DFT results

formula; space group; case; method; remark; defect formation energy [eV]
rhombohedral Ti5C2N3; R-3m; v_Ti[0] defect (site 2 of 3), 40-atom host supercell, chemical potentials taken from the elemental phases; MACE-MPA-0 (machine-learned potential); -; 4.4
rhombohedral Si (elemental silicon); R-3m; O_i[0] defect, (111) biaxial strain ε = -2%, 32-atom cell, relative to the pure elements; DFT-LDA; -; -2.8
monoclinic Ge3SiO8; P2; v_O[0] defect (site 3 of 4), 24-atom host supercell, chemical potentials taken from the elemental phases; MACE-MPA-0+D3(BJ) (machine-learned potential); -; 4.8
trigonal TaMoS3Se; P3m1; v_Mo[0] defect, 24-atom host supercell, chemical potentials taken from the elemental phases; DFT-LDA; doubtful: it includes the strain energy of another functional's geometry; 6.8
HfZrS3Te; P3m1; neutral S vacancy (site 1 of 3), 24-atom cell, from the pure elements; PBE+D3(BJ); -; 4.5
cubic LiPd2Sn; Fm-3m; Sn_Li[0] defect, 32-atom host supercell, chemical potentials taken from the elemental phases; r2SCAN meta-GGA; -; 1.5
W4Se7Te; P3m1; neutral Se interstitial, 36-atom cell, from the pure elements; PET-OMat-S (machine-learned potential); doubtful: it includes the strain energy of another functional's geometry; 3.4
rhombohedral MgZnO2; R3m; v_O[0] defect (next to 1 Mg and 3 Zn), 28-atom host supercell, chemical potentials taken from the elemental phases; r2SCAN meta-GGA; -; 4.6
Ti2CN; P4/mmm; neutral N vacancy, 32-atom cell, from the pure elements; PW91; doubtful: it includes the strain energy of another functional's geometry; 3.2
NaCl-type yttrium monoantimonide; -; v_Y[0] defect, 32-atom supercell, Y-rich conditions; vdW-DF2; doubtful: it includes the strain energy of another functional's geometry; 3.5
CsCl-type MnHg; Pm-3m; neutral Mn-on-Hg antisite, 32-atom cell, Hg-rich; revTPSS; doubtful: it includes the strain energy of another functional's geometry; 0.6
tetragonal Mg3Zn2O5; I4/mmm; Zn_Mg[0] defect (site 2 of 2), 50-atom host supercell, chemical potentials taken from the elemental phases; PET-OMat-S (machine-learned potential); -; 2.8
rhombohedral Si2CGe; R3m; Si_Ge[0] defect (site 1 of 2), 32-atom host supercell, chemical potentials taken from the elemental phases; DFT (PBEsol); doubtful: it includes the strain energy of another functional's geometry; -0.4
trigonal In3P2As; P3m1; v_In[0] defect (next to 3 As and 1 P), 24-atom host supercell, chemical potentials taken from the elemental phases; RPBE; doubtful: it includes the strain energy of another functional's geometry; 2.1
ZrTiN2; P-6m2; neutral Ti vacancy, 36-atom cell, from the pure elements; MACE-MPA-0 (machine-learned potential); -; 4.3
Sc2TaNbO8; P2; neutral Cu interstitial, 24-atom cell, from the pure elements; MACE-MPA-0+D3(BJ) (machine-learned potential); -; 3.5